DFT results

| Formula | Symmetry | Method | Result |
|---|---|---|---|
| CsKPo | Pnma | r2SCAN+rVV10 | mean Cs Bader volume 45.2 Å^3; mean K Bader volume 24.6 Å^3; mean Po Bader volume 72.1 Å^3 |
| Sr2AuIn8 | P4/mmm | r²SCAN | number of 5d electrons per gold atom in filled states 9.5; band center ε_5d − EF of occupied Au states -5.38 eV; number of 5s electrons per indium atom in filled states 1.3; band center ε_5s − EF of occupied In states -5.15 eV; number of 5p electrons per indium atom in filled states 2.1; band center ε_5p − EF of occupied In states -2.76 eV |
| NiPdAs | P-62m | r²SCAN | optical absorption per unit volume of a small spherical particle in water between 400 and 700 nm 17 μm²/μm³; optical absorption per unit volume of a small spherical particle in water between 700 and 1350 nm 6.1 μm²/μm³ |
| Sr2In2Ga | C2/m | r²SCAN | bulk modulus B 37 GPa |
| WFe4Al | F-43m | r²SCAN | magnetization 1.30 T; electron spin polarisation at εF 15 % |
| CaPtAl11 | C2/m | r²SCAN | interband contribution to ε2 at 0.5 eV 163; interband contribution to ε2 at 0.75 eV 105; interband contribution to ε2 at 1 eV 76; interband contribution to ε2 at 1.25 eV 57; interband contribution to ε2 at 1.5 eV 44; interband contribution to ε2 at 2 eV 29 |
| La2GeP | Cmcm | r2SCAN+rVV10 | elastic shear modulus 40.8 GPa; Young modulus 103 GPa; negative ratio of transverse to axial strain 0.26; ρ_calc 5.76 g/cm³; bulk modulus under hydrostatic loading 71.6 GPa; A^U 0.77 |
| Ba6Ga2O | P21/c | HSE06 | theoretical electronic band gap 0.00 eV |
| SrRh6Se8 | R-3 | r²SCAN | electric field gradient Vzz at Sr -5.39 ×10²¹ V/m²; ηQ(Sr) 0.00; Sr quadrupolar coupling constant CQ (absolute value) 39.7 MHz; Sr NQR frequency ν_NQR (highest line) 6.62 MHz; electric field gradient Vzz at Rh -2.43 ×10²¹ V/m²; ηQ(Rh) 0.63 |
| ZrNi5Al2 | I4/mmm | r²SCAN | V/N 12.3 Å^3/atom |
| SrLa2Mn6Ge6 | I4/mmm | r²SCAN | number of 4s electrons per germanium atom in filled states 1.5; band center ε_4s − EF of occupied Ge states -9.00 eV; number of 4p electrons per germanium atom in filled states 3.4; band center ε_4p − EF of occupied Ge states -2.91 eV |
| TlCeIn2Br6 | R3 | r2SCAN+U | formation energy from the elements -1.37 eV per atom |
| Ti3Ta2C4 | C2/m | r²SCAN | elastic constant C44 161 GPa; elastic constant C55 139 GPa; elastic constant C66 152 GPa; elastic constant C15 34.1 GPa; elastic constant C25 -9.2 GPa; elastic constant C35 38.2 GPa |
| CsCe2CuS4 | Cmcm | r2SCAN+rVV10 | valence band edge splitting ΔEv between spin channels 0.02 eV; spin splitting between the conduction band edges 0.11 eV |
| Cs3Sc3NpS8 | R-3m | r2SCAN+rVV10 | distance between the nearest scandium and sulfur atoms 2.61 angstrom; distance between the nearest neptunium and sulfur atoms 2.69 angstrom; distance between the nearest cesium and sulfur atoms 3.44 angstrom |
| C20H12AgN3O3 | P-1 | r2SCAN+rVV10 | E_hull 374 meV atom⁻¹; atomisation energy per atom 5.30 eV per atom; ρ_calc 1.81 g/cm³ |